Simulation summary

| Compound | Functional | Remark | Height of Pt above the clean surface's top atoms [Å] | Displacement of Pt from the lattice site [Å] | Distance from Pt to the nearest N [Å] | Distance from Pt to the nearest Ta [Å] | Bader charge of Pt [e] | Largest displacement of a host atom [Å] |
|---|---|---|---|---|---|---|---|---|
| Pt_Ta in ε-TaN(101̄1) (N termination, site depth 0.9 Å) | rev-vdW-DF2 | a host atom moved far off its site | -1.20 | 0.38 | 2.20 | 2.55 | -0.58 | 1.44 |